Calculated properties

1. CaZrFe4Si4 in #123: r²SCAN net magnetic moment μ 0.98 μB per atom
2. La2YAl in #99: r²SCAN net magnetic moment μ 0.00 μB per atom
3. Cs2TcCl4F2 in #12: r2SCAN+rVV10 net magnetic moment μ 0.00 μB per atom
4. Ni2GaO2(BO3) in #55: r2SCAN+U net magnetic moment μ 0.00 μB per atom
5. KNaMoBr6 in #163: r2SCAN+U+rVV10 net magnetic moment μ 0.22 μB per atom
6. Ba2N2Se in C2/c: r2SCAN+rVV10 net magnetic moment μ 0.00 μB per atom
7. LiNiPaS3 in P21/m: r²SCAN net magnetic moment μ 0.00 μB per atom
8. Co5Ni6Pt in #65: r²SCAN net magnetic moment μ 1.19 μB per atom
9. FePdPtAg in #99: r²SCAN net magnetic moment μ 0.99 μB per atom
10. VSnSb in #70: r²SCAN net magnetic moment μ 0.00 μB per atom
11. FeRh3Ga2 in #164: r²SCAN net magnetic moment μ 0.73 μB per atom
12. Ba12Pd5In in #71: r²SCAN net magnetic moment μ 0.08 μB per atom
13. CrRu3Si2 in P4/mmm: r²SCAN net magnetic moment μ 0.00 μB per atom
14. BiMnPtO6 in P42nm: r²SCAN net magnetic moment μ 0.00 μB per atom
15. Bi2MgAlO6 in #14: r²SCAN net magnetic moment μ 0.06 μB per atom
16. Zr8S3 in #12: r²SCAN net magnetic moment μ 0.03 μB per atom
17. Ag2CuRhO4 in P2/m: r2SCAN+U net magnetic moment μ 0.00 μB per atom
18. C8H12FeN2O4S in #26: r2SCAN+rVV10 net magnetic moment μ 0.00 μB per atom
19. Li2CrS3 in #15: r²SCAN net magnetic moment μ 0.33 μB per atom
20. Na4Cr3VSe8 in #166: r²SCAN net magnetic moment μ 0.69 μB per atom
21. MgMnRu4Ga2 in #123: r²SCAN net magnetic moment μ 0.00 μB per atom
22. CoNi2 in #141: r²SCAN net magnetic moment μ 1.13 μB per atom
23. SrCePuN3 in P21/m: r²SCAN net magnetic moment μ 0.83 μB per atom
24. CeCd3P3 in #194: r²SCAN net magnetic moment μ 0.00 μB per atom